Computed values

PET-OMat-S (machine-learned potential) gives tetragonal Ca2Zn7Ga (P-4m2, no. 115) a Hill-averaged shear modulus G_H of 16.21 GPa, a modulus of elasticity (Hill average) of 44.11 GPa, an elastic modulus C11 of 66.48 GPa, an elastic modulus C12 of 38.81 GPa, an elastic modulus C13 of 49.32 GPa and an elastic modulus C33 of 72.71 GPa.